Simulation summary

crystal; space group; system; method; remark; result
bcc Fe; Im-3m; Ta on Fe's site; RPBE; this method missed its lab check; "relaxation volume 8.1 Å3; strain derivative of the formation energy under tensile biaxial strain in the (110) plane -100 meV/%; ∂E_form/∂ε for [100] uniaxial loading with free lateral relaxation, tensile strain positive -27 meV/%"
4H-SiC; P63mc; vanadium (V, which isn't a vacancy) on Si's site next to interstitial C, in its lowest form at each charge; r2SCAN; "the spin is unsure; not checked against measurements"; "relaxation volume of the defect with charge +1, electron chemical potential at the VBM 12.8 Å3; trace of the relaxation volume tensor for q = +1, E_F at the CBM 13.1 Å3; strain derivative of the defect formation energy, dE_f/dε, for biaxial tension in the (001) plane, q = +1, E_F at the VBM -302 meV/%; formation energy change per unit tensile strain under [100] uniaxial stress, q = +1, E_F at the valence band maximum -121 meV/%"
β-Ga2O3; C2/m; Al on Ga's site next to Mg on Ga's site, in its lowest form at each charge; HSEsol; not checked against measurements; relaxation volume in charge state 0 0.5 Å3
zinc-blende SiGe; -; Ni on the Si site, chemically ordered alloy, most stable configuration at every charge state; r2SCAN; not checked against measurements; "relaxation volume of the defect with charge +1, electron chemical potential at the VBM -4.5 Å3; trace of the relaxation volume tensor for q = +1, E_F at the CBM -7.3 Å3; lower bound over defect orientations of the formation energy change per unit tensile biaxial strain in the (001) plane, charge +1, Fermi level at VBM -5 meV/%; largest (most positive) strain derivative of the formation energy among defect orientations, (001) biaxial tension, charge state +1, Fermi level at the valence band maximum 102 meV/%; rate of change of the formation energy with uniaxial-stress tensile strain along [110], q = +1, Fermi energy at the valence band edge, lowest value over orientations -3 meV/%; max ∂E_form/∂ε for [110] uniaxial stress, tension positive, maximum taken over orientations, charge state q = +1, ε_F = VBM 49 meV/%"
alpha-quartz SiO2; P3221; Hf on Si's site next to N on O's site, in its lowest form at each charge; r2SCAN; not checked against measurements; "relaxation volume of the defect with charge +1, electron chemical potential at the VBM 13.7 Å3; trace of the relaxation volume tensor for q = +1, E_F at the CBM 28.6 Å3"
cubic BN; F-43m; Mg on the B site complexed with Be on the B site, most favourable atomic arrangement for each defect charge; DD-r2SCAN; not checked against measurements; "relaxation volume in charge state 0 12.2 Å3; min. slope of formation energy vs. (001) biaxial tensile strain across orientational variants of the defect, charge 0 -543 meV/%; largest (most positive or least negative) strain derivative of the formation energy among defect orientations, (001) biaxial tension, q = 0 -424 meV/%; strain sensitivity of the defect formation energy under [110] uniaxial tensile stress, signed minimum over orientations (q = 0) -282 meV/%; dE_f/dε for uniaxial stress ∥ [110] (ε > 0 in tension, q = 0, max. over orientations) -173 meV/%"
HfZrO4; Pc; La on Hf's site next to W on Hf's site, an ordered alloy, in its lowest form at each charge; r2SCAN; not checked against measurements; "relaxation volume of the defect with charge +1, electron chemical potential at the VBM 10.1 Å3; trace of the relaxation volume tensor for q = +1, E_F at the CBM 12.2 Å3; strain derivative of the defect formation energy, dE_f/dε, for biaxial tension in the (001) plane, q = +1, E_F at the VBM -205 meV/%; formation energy change per unit tensile strain under [100] uniaxial stress, q = +1, E_F at the valence band maximum -87 meV/%"
aluminum nitride AlN; -; Ca on the Al site complexed with Ca on the Al site, most favourable atomic arrangement for each defect charge; DD-r2SCAN; "the spin is unsure; not checked against measurements"; "relaxation volume of the defect with charge +1, electron chemical potential at the VBM 24.1 Å3; trace of the relaxation volume tensor for q = +1, E_F at the CBM 31.2 Å3; strain derivative of the defect formation energy, dE_f/dε, for biaxial tension in the (001) plane, q = +1, E_F at the VBM -509 meV/%; rate of change of the formation energy with uniaxial-stress tensile strain along [100], q = +1, Fermi energy at the valence band edge, lowest value over orientations -192 meV/%; max ∂E_form/∂ε for [100] uniaxial stress, tension positive, maximum taken over orientations, charge state q = +1, ε_F = VBM -164 meV/%"
Pt; -; Mo-vacancy complex, in the energetically most favorable arrangement on its migration route; RPBE; the same calculation in PBEsol missed its lab check; relaxation volume -7.6 Å3
rhombohedral perovskite AlLaO3; -; Ge in an interstitial position, in the energetically most favorable arrangement on its migration route; PBEsol; "rough, as the host's stress is far from linear; a rival form or path lies close; not checked against measurements"; "relaxation volume of the defect with charge +4, electron chemical potential at the VBM 22.5 Å3; trace of the relaxation volume tensor for q = +4, E_F at the CBM 17.8 Å3"
orthorhombic nickel silicide NiSi; Pnma; O_{i} diffusion, at the highest-energy transition state for diffusion along [010], O coordinated by 2 Si and 2 Ni; r2SCAN; rough, from a coarse k-mesh; relaxation volume 10.4 Å3
hcp Co; -; In-vacancy complex, in the energetically most favorable arrangement on its migration route; RPBE; "a rival form or path lies close; this method missed its lab check"; relaxation volume 6.0 Å3
CaF2; Fm-3m; Sc on Ca's site next to a vacancy of Ca, in the lowest form on its migration path; r2SCAN; not checked against measurements; "relaxation volume of the defect with charge -1, electron chemical potential at the VBM 1.4 Å3; trace of the relaxation volume tensor for q = -1, E_F at the CBM -9.3 Å3"
monoclinic HfO2; P21/c; In on Hf's site next to In on Hf's site, in its lowest form at each charge; r2SCAN; "the pair may not be bound; not checked against measurements"; "relaxation volume of the defect with charge -2, electron chemical potential at the VBM 8.9 Å3; trace of the relaxation volume tensor for q = -2, E_F at the CBM 7.1 Å3; strain derivative of the defect formation energy, dE_f/dε, for biaxial tension in the (001) plane, q = -2, E_F at the VBM -156 meV/%; formation energy change per unit tensile strain under [100] uniaxial stress, q = -2, E_F at the valence band maximum -120 meV/%"
monoclinic ZrO2; P2_1/c; Y on the Zr site complexed with Y on the Zr site, most favourable atomic arrangement for each defect charge; r2SCAN; not checked against measurements; "relaxation volume in charge state 0 12.2 Å3; slope of the defect formation energy versus biaxial strain in the (001) plane (tensile positive) for charge state 0 -257 meV/%; strain coefficient of the formation energy for uniaxial stress along [100], tension positive, charge state q = 0 -106 meV/%"
MgO; Fm-3m; Sc on Mg's site next to a vacancy of Mg, in the lowest form on its migration path; HSE06; not checked against measurements; "relaxation volume of the defect with charge -1, electron chemical potential at the VBM 5.6 Å3; trace of the relaxation volume tensor for q = -1, E_F at the CBM -4.8 Å3"
orthorhombic Si2N2O; Cmc2_1; H in an interstitial position complexed with Al on the Si site, most favourable atomic arrangement for each defect charge; r2SCAN; not checked against measurements; "relaxation volume in charge state 0 4.3 Å3; slope of the defect formation energy versus biaxial strain in the (001) plane (tensile positive) for charge state 0 -61 meV/%; strain coefficient of the formation energy for uniaxial stress along [100], tension positive, charge state q = 0 -31 meV/%"
α-quartz GeO2; -; Y on the Ge site complexed with F on the O site, most favourable atomic arrangement for each defect charge; HSE06; not checked against measurements; "relaxation volume of the defect with charge -2, electron chemical potential at the VBM 27.3 Å3; trace of the relaxation volume tensor for q = -2, E_F at the CBM 9.3 Å3; strain derivative of the defect formation energy, dE_f/dε, for biaxial tension in the (001) plane, q = -2, E_F at the VBM -115 meV/%; rate of change of the formation energy with uniaxial-stress tensile strain along [100], q = -2, Fermi energy at the valence band edge, lowest value over orientations -79 meV/%; max ∂E_form/∂ε for [100] uniaxial stress, tension positive, maximum taken over orientations, charge state q = -2, ε_F = VBM -4 meV/%"
gallium arsenide GaAs; -; Mn in an interstitial position, in the energetically most favorable arrangement on its migration route; r2SCAN; "a rival form or path lies close; this method missed its lab check"; "relaxation volume of the defect with charge +1, electron chemical potential at the VBM 16.6 Å3; trace of the relaxation volume tensor for q = +1, E_F at the CBM 34.4 Å3"
indium phosphide InP; -; P vacancy complexed with Cd on the In site, most favourable atomic arrangement for each defect charge; r2SCAN; -; "relaxation volume in charge state 0 -11.5 Å3; min. slope of formation energy vs. (001) biaxial tensile strain across orientational variants of the defect, charge 0 26 meV/%; largest (most positive or least negative) strain derivative of the formation energy among defect orientations, (001) biaxial tension, q = 0 81 meV/%; strain sensitivity of the defect formation energy under [110] uniaxial tensile stress, signed minimum over orientations (q = 0) 7 meV/%; dE_f/dε for uniaxial stress ∥ [110] (ε > 0 in tension, q = 0, max. over orientations) 74 meV/%"
alpha-Al2O3; R-3c; Ge on Al's site next to a vacancy of Al, in its lowest form at each charge; HSE06; "the spin is unsure; not checked against measurements"; relaxation volume in charge state 0 4.3 Å3
cubic Y2O3; -; Ca on the Y site complexed with Ca on the Y site, most favourable atomic arrangement for each defect charge; r2SCAN; not checked against measurements; "relaxation volume in charge state 0 7.0 Å3; min. slope of formation energy vs. (001) biaxial tensile strain across orientational variants of the defect, charge 0 -183 meV/%; largest (most positive or least negative) strain derivative of the formation energy among defect orientations, (001) biaxial tension, q = 0 -1 meV/%; strain sensitivity of the defect formation energy under [110] uniaxial tensile stress, signed minimum over orientations (q = 0) -87 meV/%; dE_f/dε for uniaxial stress ∥ [110] (ε > 0 in tension, q = 0, max. over orientations) 29 meV/%"
tetragonal ZrSiO4; I4_1/amd; O vacancy complexed with La on the Zr site, most favourable atomic arrangement for each defect charge; r2SCAN; not checked against measurements; "relaxation volume of the defect with charge +1, electron chemical potential at the VBM 13.4 Å3; trace of the relaxation volume tensor for q = +1, E_F at the CBM 17.8 Å3; strain derivative of the defect formation energy, dE_f/dε, for biaxial tension in the (001) plane, q = +1, E_F at the VBM -172 meV/%; rate of change of the formation energy with uniaxial-stress tensile strain along [100], q = +1, Fermi energy at the valence band edge, lowest value over orientations -93 meV/%; max ∂E_form/∂ε for [100] uniaxial stress, tension positive, maximum taken over orientations, charge state q = +1, ε_F = VBM -71 meV/%"
hexagonal tantalum nitride TaN; P-6m2; Br at a vacancy trap on the Ta sublattice, Br coordination: 6 N + 7 Ta; r2SCAN; rough, from a coarse k-mesh; relaxation volume 5.8 Å3
cubic BAs; F-43m; Si in an interstitial position, in the energetically most favorable arrangement on its migration route; PBEsol; "a rival form or path lies close; not checked against measurements"; relaxation volume in charge state 0 26.7 Å3
Ge; -; substitutional N atom complexed with a substitutional C atom, most favourable atomic arrangement for each defect charge; r2SCAN; -; "relaxation volume in charge state 0 -35.7 Å3; slope of the defect formation energy versus biaxial strain in the (001) plane (tensile positive) for charge state 0 208 meV/%; strain sensitivity of the defect formation energy under [110] uniaxial tensile stress, signed minimum over orientations (q = 0) 21 meV/%; dE_f/dε for uniaxial stress ∥ [110] (ε > 0 in tension, q = 0, max. over orientations) 183 meV/%"
gallium phosphide GaP; -; Sn on the P site, most favourable atomic arrangement for each defect charge; HSE06; not checked against measurements; "relaxation volume of the defect with charge -1, electron chemical potential at the VBM 15.6 Å3; trace of the relaxation volume tensor for q = -1, E_F at the CBM 18.8 Å3; strain derivative of the defect formation energy, dE_f/dε, for biaxial tension in the (001) plane, q = -1, E_F at the VBM -97 meV/%; formation energy change per unit tensile strain under [110] uniaxial stress, q = -1, E_F at the valence band maximum -48 meV/%"
aluminum arsenide AlAs; -; Mn on the Al site, most favourable atomic arrangement for each defect charge; DD-r2SCAN; not checked against measurements; "relaxation volume of the defect with charge -1, electron chemical potential at the VBM 5.5 Å3; trace of the relaxation volume tensor for q = -1, E_F at the CBM 8.5 Å3; strain derivative of the defect formation energy, dE_f/dε, for biaxial tension in the (001) plane, q = -1, E_F at the VBM -28 meV/%; formation energy change per unit tensile strain under [110] uniaxial stress, q = -1, E_F at the valence band maximum -14 meV/%"
TiTaN2; I41/amd; H trapped at a vacancy of N, H next to 3 Ti and 3 Ta; r2SCAN; "the real crystal is probably full of vacancies, unlike this ideal one; rough, from a coarse k-mesh"; relaxation volume 0.0 Å3
diamond (C); -; substitutional N atom complexed with a substitutional Al atom, most favourable atomic arrangement for each defect charge; DD-r2SCAN; -; "relaxation volume in charge state 0 9.3 Å3; slope of the defect formation energy versus biaxial strain in the (001) plane (tensile positive) for charge state 0 -486 meV/%; strain sensitivity of the defect formation energy under [110] uniaxial tensile stress, signed minimum over orientations (q = 0) -251 meV/%; dE_f/dε for uniaxial stress ∥ [110] (ε > 0 in tension, q = 0, max. over orientations) -230 meV/%"
V; Im-3m; B migration by the interstitial mechanism, at the highest saddle for diffusion in three dimensions, B next to 8 V; r2SCAN; "run without spin, though r2SCAN would give the crystal moments; rough, from a coarse k-mesh"; relaxation volume 9.0 Å3
cubic molybdenum silicide Mo3Si; Pm-3n; P in an interstitial position, lowest-energy site, P coordinated by 1 Si and 3 Mo, host Si pushed off lattice sites; r2SCAN; rough, from a coarse k-mesh; relaxation volume 20.5 Å3